DFT results

## InGaSSe2, sheet
LAK results
theoretical Eg (direct): 1.117 eV

## Sb2SSe2, sheet
HSE03 results
theoretical Eg (direct): 1.095 eV

## NbS2H, sheet, two layers, turned 180°, S over Nb
HSE03 results
theoretical Eg (direct): 2.834 eV

## SiS2 (silicon disulfide), sheet, two stacked monolayers, same orientation, sulfur above deeper-lying sulfur
DFT (LDA) results
theoretical Eg (direct): 1.880 eV

## NiO2 (nickel dioxide), sheet, bilayer, 0° twist, O atop Ni
HISS results
theoretical Eg (direct): 3.683 eV

## SiP (silicon phosphide), sheet, two monolayers stacked with a 180° twist, phosphorus above silicon
vdW-DF3-opt2 results
theoretical Eg (direct): 1.925 eV

## PbAt2, sheet
rVV10 results
theoretical Eg (direct): 2.245 eV

## Pb2Bi2S5, sheet
TASK results
theoretical Eg (direct): 1.797 eV